Computed values

r²SCAN+U predicts that monoclinic Mo9O26 [P2/c, no. 13] (remark: the magnetic order is undecided) has a largest local moment of 0.20 μ_B, a magnetization of 0.00 T and an energy of the lowest non-ferromagnetic order relative to the ferromagnetic state of 0.0 meV per magnetic atom.

r2SCAN predicts that the (3 1 1) face of monoclinic Ca5Rh2 [C2/c, no. 15] has a γ_surf of 0.73 J m-2.